AlTiW2O8 (space group P-1), (100) surface, ending in 4 O over AlTiW2, from the bulk band edges
functional: r2SCAN+U
electron affinity (EA): 4.1 eV

Al4CO4 (space group Cmc2_1, No. 36), (110) facet, Al termination above Al and CO2, from the bulk band edges
functional: DFT-HSE06
electron affinity (EA): 0.9 eV

BaCa2O8V2 (space group R-3, No. 148), (0001) facet, Ca termination above 3 O, from the bulk band edges
functional: DFT-r2SCAN
electron affinity (EA): 1.6 eV

Cu2DyGaO7Sr2 (space group Ima2, No. 46), (411) facet, O termination above O (out of Cu2O5) and Sr, from the bulk band edges
functional: DFT-r2SCAN
remark: 4f levels left out
electron affinity (EA): 4.1 eV

GeHf3O8 (space group I-42m, No. 121), (112) facet, O termination above O and 2 O, from the bulk band edges
functional: DFT-HSE06
electron affinity (EA): 1.9 eV

AlAu2InTe4 (space group I-4, No. 82), (102) facet, Au2InAlTe3 termination above Te, from the bulk band edges
functional: r2SCAN+rVV10
electron affinity (EA): 4.8 eV

InS4Sb (space group Imma, No. 74), (010) facet, half a plane of SbS2 termination above S, from the bulk band edges
functional: DFT-r2SCAN
electron affinity (EA): 6.3 eV

α-NaFeO2-type HfN2Sr (space group R-3m, No. 166), (21-34) facet, HfN2Sr termination above HfN2Sr, from the bulk band edges
functional: DFT-HSE06
electron affinity (EA): 2.1 eV